Computed values

AM05 gives MnNaCs<sub>2</sub>H<sub>6</sub> [P-3m1, no. 164] (parallel magnetic moments) a net spin moment of 0.20 Bohr magnetons per atom.
DFT-LDA gives CoMo<sub>7</sub> [R-3m, no. 166] (remark: not the ground state) a net spin moment of 0.21 Bohr magnetons per atom.
MS0 gives β-Co<sub>2</sub>P<sub>2</sub>O<sub>7</sub> a net spin moment of 0.55 Bohr magnetons per atom.
WC predicts that FeCsI<sub>3</sub> [P6<sub>3</sub>/mmc, no. 194] (ferromagnetic) has a net spin moment of 0.80 Bohr magnetons per atom.
WC gives a sheet of NiO (on the lattice of SnO) (remark: doubtful) a net spin moment of 0.53 Bohr magnetons per atom.
r2SCAN meta-GGA predicts that FeBaSO<sub>6</sub> [P312, no. 149] has a net spin moment of 0.22 Bohr magnetons per atom.
DFT (PBEsol) predicts that full-Heusler GaCo<sub>2</sub>Zr [Fm-3m, no. 225] ((001) plane strained biaxially by +2%, remaining dimensions unchanged) has a net spin moment of 0.25 Bohr magnetons per atom.
r2SCAN meta-GGA predicts that MnAu2Sn [Fm-3m] has a net spin moment of 1.09 Bohr magnetons per atom.
r2SCAN meta-GGA predicts that Ni<sub>6</sub>CoFe [Cmcm, no. 63] ((010) plane strained biaxially by +1%, remaining dimensions unchanged) has a net spin moment of 1.18 Bohr magnetons per atom.
HSE06 hybrid DFT gives Pb<sub>4</sub>Cu<sub>2</sub>VZr [P4mm, no. 99] a net spin moment of 0.36 Bohr magnetons per atom.
r2SCAN+rVV10 predicts that Pt<sub>5</sub>Cr<sub>3</sub> [P4/mmm, no. 123] (in the V<sub>3</sub>Pt<sub>5</sub> lattice) has a net spin moment of 1.11 Bohr magnetons per atom.
DFT (PBEsol) gives CoCu<sub>2</sub>SiTe<sub>4</sub> [I-42m, no. 121] (remark: not the ground state) a net spin moment of 0.24 Bohr magnetons per atom.